- aluminum (Al) [Fm-3m], decohesion at a (111) layer of lithium atoms substituting for aluminum, 3.63 Li per nm² or 1 per 4 primitive cells of the plane, neutral cell, cut between atomic planes 2.30 Å apart: PBEsol on rescaled r²SCAN geometries (remark: not checked against measurements) rigid ΔW_sep per Li atom (doped minus pure crystal) -0.20 eV, maximum traction under rigid separation (estimated at the r2SCAN peak-traction opening) 11.7 GPa, estimated change in peak cohesive stress (σ_max − σ_max,pure)/σ_max,pure at the r2SCAN peak-traction opening -3.8 %